| compound | space group | theory | result |
|---|---|---|---|
| RbS | P3121 | r2SCAN+rVV10 | bulk elastic modulus 17 GPa |
| trigonal As1 Ca1 Cd2 P1 | P-3m1 | HSEsol | ΔH_f -0.7 eV per atom |